{"formula": "Y4GaGe3", "sg": "Pmm2", "xc": "r2SCAN meta-GGA", "phonon-limited resistivity at 300 K along the most conductive direction (r2SCAN, with any spin-orbit correction) [uOhm cm]": 15.92}
{"formula": "VRh3", "sg": "Pm-3m", "xc": "r2SCAN meta-GGA", "phonon-limited resistivity at 300 K along the most conductive direction (r2SCAN, with any spin-orbit correction) [uOhm cm]": 10.46}
{"formula": "hexagonal LaPd2Ga3", "sg": "P6/mmm, No. 191", "xc": "r2SCAN meta-GGA", "phonon-limited resistivity at 300 K along the most conductive direction (r2SCAN, with any spin-orbit correction) [uOhm cm]": 18.95}
{"formula": "TiAs", "sg": "P63/mmc", "xc": "r2SCAN meta-GGA", "phonon-limited resistivity at 300 K along the most conductive direction (r2SCAN, with any spin-orbit correction) [uOhm cm]": 33.11}